{"formula": "Lu4Te3O4", "sg": "C2/m", "xc": "r2SCAN", "mean O–neighbor distance (4 nearest neighbors) [Å]": 2.272}